Computed values

At the r²SCAN level, TiNb7Si8O32 in No. 121 (remark: the magnetic order is undecided) shows a maximum local moment m_max of 0.69 μB, a spontaneous magnetization of 0.16 T, an absolute value of the spin polarization at EF of 100 % and an energy advantage of parallel spin alignment over the best alternative arrangement of 1 meV per magnetic atom.

According to r²SCAN, La31Sc in No. 221 has a maximum local moment m_max of 0.88 μB, a spontaneous magnetization of 0.00 T, an absolute value of the spin polarization at EF of 0.00 % and an energy advantage of parallel spin alignment over the best alternative arrangement of -72 meV per magnetic atom.

According to r²SCAN+rVV10, AgIn31Te16Se32 in No. 8 has a maximum local moment m_max of 0.25 μB, a spontaneous magnetization of 0.00 T and an energy advantage of parallel spin alignment over the best alternative arrangement of -6 meV per magnetic atom.

At the r²SCAN level, Ni3Ga in No. 221 shows a maximum local moment m_max of 0.38 μB, a spontaneous magnetization of 0.25 T, an absolute value of the spin polarization at EF of 59 % and an energy advantage of parallel spin alignment over the best alternative arrangement of 30 meV per magnetic atom. When Ni3Ga (Pm-3m) is measured, the saturation moment per atom is 0.029 μB (doped with 0.1 at.% Fe; printed per Fe atom, magnetization).

At the r²SCAN level, Fe4Al3Si in No. 123 shows a maximum local moment m_max of 2.56 μB, a spontaneous magnetization of 0.00 T, an absolute value of the spin polarization at EF of 0.00 % and an energy advantage of parallel spin alignment over the best alternative arrangement of -28 meV per magnetic atom.

At the r²SCAN level, Zr6In2N in No. 225 (remark: the magnetic order is undecided) shows a maximum local moment m_max of 0.06 μB, a spontaneous magnetization of 0.06 T, an absolute value of the spin polarization at EF of 68 % and an energy advantage of parallel spin alignment over the best alternative arrangement of 3 meV per magnetic atom.

At the r²SCAN level, Mg4Mo2O9 in No. 15 shows a maximum local moment m_max of 0.48 μB, a spontaneous magnetization of 0.15 T and an energy advantage of parallel spin alignment over the best alternative arrangement of 2 meV per magnetic atom.

At the r²SCAN level, AuHf7O16 in No. 1 (remark: the magnetic order is undecided) shows a maximum local moment m_max of 0.37 μB, a spontaneous magnetization of 0.04 T and an energy advantage of parallel spin alignment over the best alternative arrangement of -1 meV per magnetic atom.